Compound	Symmetry	Method	d ln M/d ln V	B [GPa]
V4CrGa4	I4/mmm	r2SCAN	3.89	132
tetragonal Co3Fe	P4/mmm, no. 123	r2SCAN	0.38	205
orthorhombic ZnRh2Ni5	Fmmm, no. 69	r2SCAN	1.17	208
orthorhombic Ga2NiCo2	Cmcm, no. 63	r2SCAN	1.20	178
NiPd7Pt4	P-3m1	r2SCAN	3.75	208
NiPt2	I4/mmm	r2SCAN	0.63	245
cubic FeV6Si	Pm-3, no. 200	r2SCAN	6.82	192
rhombohedral VNb2TaSe8	R3m, no. 160	r2SCAN+rVV10	0.71	35.3
monoclinic Co2NiTe4	C2/m, no. 12	r2SCAN	10.1	70.5
BiCoRhO6	P312	r2SCAN+U	4.70	110
tetragonal IrMnSrSi2	I-4m2, no. 119	r2SCAN	1.03	85.0
hexagonal NiMn3Sc2	P63/mmc, no. 194	r2SCAN	1.13	79.2